DFT results

| Crystal | Space group | Case | observed | Theory | net magnetization [μ_B/atom] |
|---|---|---|---|---|---|
| CoAuZn2 | P4/mmm, tetragonal | - | - | r2SCAN+rVV10 | 0.28 |
| Nb3VSe8 | P3m1, trigonal | - | - | PBE | 0.08 |
| TaMnRuAl | F-43m, cubic | -1.5% biaxial strain parallel to (001), zero out-of-plane strain | - | vdW-DF-cx | 0.23 |
| PtNi3 | R-3m | spins ferromagnetic | Ni0.75Pt0.25 (alloy): saturation moment per atom = 0.44 μB | r2SCAN | 0.65 |
| Heusler MnCo2Si | - | - | saturation moment per atom = 1.27 μB | LDA | 1.25 |
| Eu4Pd13Au9 | P-6m2, hexagonal | - | - | PBE+U | 1.08 |
| MnFeSb | P4/nmm, tetragonal | using the MnFeAs cell parameters | - | PBE | 0.00 |
| L11 PtCo | - | - | PtCo (CuAu type, P4/mmm): saturation moment per atom = 1 μB (0 K, ordered state) | PBE | 1.05 |
| KMn2Se2O10 | C2/m | - | - | r2SCAN | 0.47 |
| MoMn3Zn4 | P4/mmm, tetragonal | - | - | r2SCAN | 1.32 |
| MnPdTe2 | P-3m1, trigonal | - | - | LDA | 0.86 |
| PbCaRu2O6 | I-42m, tetragonal | - | - | LDA | 0.05 |